First-principles data

Formula & Space group & Functional & Remark & Result \\
\hline
magnesium scandium selenide & #121 & DFT-LDA & - & volume 27.1 Å³/atom \\
Cd4HgSTe4 & R3m & TASK & - & mean electron mass 0.11 m_e \\
Zr$_{2}$PtS$_{2}$Se$_{4}$ & #156 & rVV10 & - & volume 23.7 Å³/atom \\
MgSn$_{3}$O$_{4}$ & #25 & DFT-LDA & doubtful: the gap is so narrow that the bands may be inverted & mean electron mass 0.38 m_e \\